Calculated properties

Fe₅PbAl₄ (P4/mmm, no. 123)
functional: PBEsol
magnetization M: 0.60 μB per atom

Co3N2 (I4/mmm)
functional: HSE06
magnetization M: 0.16 μB per atom

NiGa₂S₄ (C2/m, no. 12), (001) biaxial strain, ε∥ = -4.5%, ε⊥ = 0
functional: HSE06+D3(BJ)
magnetization M: 0.00 μB per atom

Pd₂CrTe₄ (C2/m, no. 12), parallel spins
functional: LDA
remark: doubtful
magnetization M: 0.30 μB per atom

U₂Ir₂In (P4/mbm, no. 127)
functional: rev-vdW-DF2+SOC
magnetization M: 0.18 μB per atom

VNi₇ (P6̄m2, no. 187), same cell size and shape as HfNi₇
functional: HSE06
magnetization M: 0.77 μB per atom

Na₃MnO₄ (I4̄2m, no. 121)
functional: DD-RSH-CAM
magnetization M: 0.25 μB per atom

HfNb₂Cr₂N₅ (Imm2, no. 44)
functional: PBEsol
magnetization M: 0.35 μB per atom

C₁₄H₂₀CuF₁₂N₂O₂ (P2/c, no. 13)
functional: TASK
magnetization M: 0.02 μB per atom

GdH₃ (P6₃/mmc, no. 194), (0001) biaxial strain, ε∥ = +2%, ε⊥ = 0
functional: r2SCAN
magnetization M: 1.75 μB per atom

UCo₂Ge₂ (I4/mmm, no. 139)
functional: PBEsol
magnetization M: 0.54 μB per atom

Ni₇Mg (Fm3̄m, no. 225), -1% (001) biaxial strain
functional: WC
remark: doubtful
magnetization M: 0.39 μB per atom

RhAg₃Pd₂ (P4/mmm, no. 123)
functional: r2SCAN
magnetization M: 0.17 μB per atom

WVS₂Te₂ (P6̄m2, no. 187), ferromagnetic (101̄0) planes stacked antiferromagnetically
functional: rev-vdW-DF2
magnetization M: 0.00 μB per atom

Ti₃In₂ (R3̄m, no. 166)
functional: LAK
remark: doubtful
magnetization M: 0.34 μB per atom

MgAg₂MnO₄ (P2/m, no. 10), -1.5% (001) biaxial strain
functional: HSE06
magnetization M: 0.38 μB per atom